When Mn on Ga's site at the Ga core of the Lomer edge dislocation in cubic GaAs (space group F-43m, #216) (Burgers vector 1/2⟨110⟩, line along ⟨110⟩, glide plane (001), core structure: 5/7 ring, one defect per 16.0 Å of line) is calculated with DFT-r2SCAN (remark: the crystal between the cell's cores is strongly sheared), the d<sub>NN</sub>(Mn) at the dislocation core, q = -1 is 2.57 Å, the Löwdin Q(Mn), core site, charge state -1 is 1.09 e, the m<sub>Hirshfeld</sub>(Mn) at the dislocation core, q = -1 is 4.49 μB, the distance of the lowest-energy site from the dislocation core centre, charge state -1 is 4.2 Å and the percentage excess in Voronoi volume, in the pristine core, at its preferred site in charge state -1 is 11.0 %.